First-principles data

InGaAlP3 (P3m1), uniaxial strain ∥ [0001]: +1.6%; r²SCAN+D3(BJ) (remark: doubtful); electron effective mass m* 0.15 m₀
cubic Nb3Sn; r²SCAN; unit-cell edge length a 5.305 angstrom; mass density 8.841 g/cm³; average nearest-neighbor distance 2.731 angstrom; vs experiment: a = 5.29 Å, density = 8.92 g/cm³